Simulation summary

## VBr2 (P-3m1)
HSE06+D3 results
largest site-resolved magnetic moment: 2.55 μB
spontaneous magnetization: 0.00 T
lowest energy among non-FM spin configurations, referenced to FM: -31 meV per magnetic atom

## FeRuI6 (#162)
r2SCAN+U results
volume: 37.8 A^3/atom